According to r2SCAN, Na$_2$RbB$_6$O$_{10}$Cl in P2$_1$2$_1$2$_1$ has an energy above hull of 1 meV/atom, a cohesive energy of 6.01 eV/atom and a density of 2.54 g/cm³. According to r2SCAN, PuPmN$_2$I in P2$_1$/m has a volume of 24 Å³ per atom. According to r2SCAN+U, PbCu3TeO7 in Pnma has a largest spin moment within a sphere of 0.69 μB, a mean spin splitting in the top 1 eV of filled states of 0.015 eV, a mean spin splitting in the bottom 1 eV of empty states of 0.005 eV and a best other order less best altermagnet of 0.3 meV per magnetic atom. At the r2SCAN+U level, Pu(SeO3)2 in P21/c shows a mean Bader charge (Pu) of 2.65 e, a mean Bader charge (Se) of 2.13 e and a mean Bader charge (O) of -1.15 e. At the r2SCAN+U level, CoAg$_6$F$_{12}$ in P$\bar{1}$ shows an elastic constant (C11) of 88.1 GPa, an elastic constant (C12) of 59.8 GPa, an elastic constant (C13) of 60.9 GPa, an elastic constant (C22) of 88.2 GPa, an elastic constant (C23) of 63.9 GPa and an elastic constant (C33) of 92.5 GPa. At the r2SCAN+rVV10 level, SrSn2P2 in R-3m shows a field gradient Vzz (P) of -3.10 ×10²¹ V/m² and a field gradient's asymmetry (P) of 0.00. At the r2SCAN level, LaMnRhSi2 in I-4m2 shows a states at the Fermi level of 0.41 per eV per atom. At the r2SCAN+rVV10 level, Y$_3$Sb$_2$Te in Immm shows a states at Fermi level with spin-orbit coupling of 0.30 per eV per atom.